Compound  System  Functional  Remark  Surface stress along the cell's 10.21 Å edge (positive if tensile) [N/m]  Surface stress perpendicular to the cell's 10.21 Å edge (positive if tensile) [N/m]  Magnitude of the shear surface stress along the cell's 10.21 Å edge [N/m]
freestanding (011)-oriented monoclinic Hf0.5Zr0.5O2 (P21/c) thin film with a thickness of 8 cation layers  Hf and Zr in alternate planes, 2×1 cell, bare  r2SCAN+rVV10  not checked against measurements  -1.53  2.06  0.28